First-principles data

Hf6PtAl2 intermetallic in P-62m, -0.8% uniaxial strain parallel to [1-100] / r2SCAN / DOS within ~0.2 eV of E_F: 0.738 states/eV per atom / strain energy per atom: 0.692 meV atom⁻¹ / σ (uniaxial, tension positive): -1.375 GPa
HfZrTiRuN4 in P2/m, ε_biax = +3% in the (001) plane / LDA / DOS within ~0.2 eV of E_F: 0.747 states/eV per atom
Ti2TaSn intermetallic in P4_2/mmc, ε_biax = +2% in the (001) plane / optB88-vdW / DOS within ~0.2 eV of E_F: 1.681 states/eV per atom
Ir2CuAl intermetallic in P4/mmm / r2SCAN / DOS within ~0.2 eV of E_F: 0.897 states/eV per atom / mean Fermi velocity ⟨v_F⟩: 3.195 10⁵ m/s / Hill-averaged shear modulus G_H: 110.9 GPa / isotropic Young's modulus in the Voigt–Reuss–Hill (VRH) scheme: 290.6 GPa / elastic tensor component C11: 435.2 GPa / elastic tensor component C12: 126.9 GPa
MnFe3N4 in P-43m / MVS / DOS within ~0.2 eV of E_F: 0.541 states/eV per atom / spin polarization around the Fermi energy: 1.39 % / maximum spin magnetic moment on a single atom: 3.343 Bohr magnetons
PtNiAg2Al6 in Amm2 / HSE06 / DOS within ~0.2 eV of E_F: 0.181 states/eV per atom
sudovikovite (platinum(IV) selenide) / r²SCAN+rVV10 / DOS within ~0.2 eV of E_F: 0.142 states/eV per atom / relative energy vs. the P21/c polymorph: -120.2 meV atom⁻¹
CaIr2Ga2 intermetallic in P4/mbm / PBEsol / DOS within ~0.2 eV of E_F: 0.279 states/eV per atom
TaTiCo3Cu intermetallic in R3m, +1.6% uniaxial strain parallel to [0001] / r²SCAN+SOC / DOS within ~0.2 eV of E_F: 1.215 states/eV per atom / strain energy per atom: 3.215 meV atom⁻¹ / σ (uniaxial, tension positive): 4.887 GPa
TiMnFePt in F-43m, +1.5% biaxial strain in the (001) plane / rVV10 / DOS within ~0.2 eV of E_F: 0.483 states/eV per atom / mean Fermi velocity ⟨v_F⟩: 2.960 10⁵ m/s / spin polarization around the Fermi energy: 45.88 % / maximum spin magnetic moment on a single atom: 3.377 Bohr magnetons / magnetocrystalline anisotropy energy (positive for an easy axis): -0.033 meV atom⁻¹ / magnetocrystalline anisotropy energy density (positive for an easy axis): -0.363 MJ/m³
Sc2OS2 in P4/nmm / PBEsol / DOS within ~0.2 eV of E_F: 0.191 states/eV per atom
Mn2Co3Sn intermetallic in Cmmm / optPBE-vdW / DOS within ~0.2 eV of E_F: 0.474 states/eV per atom / spin polarization around the Fermi energy: 93.28 % / maximum spin magnetic moment on a single atom: 2.973 Bohr magnetons
WRu3CoSi5 in P4mm, +2.4% biaxial strain in the (001) plane, other dimensions held / mBEEF / DOS within ~0.2 eV of E_F: 0.476 states/eV per atom
SrAuNiBiSb in P4/nmm / PBEsol / DOS within ~0.2 eV of E_F: 0.369 states/eV per atom
tin cadmium mercury sulfide (Sn2CdHgS4) in P2/m / N12 / DOS within ~0.2 eV of E_F: 0.177 states/eV per atom
Mo2WN in P63/mmc / r²SCAN+rVV10 / DOS within ~0.2 eV of E_F: 0.646 states/eV per atom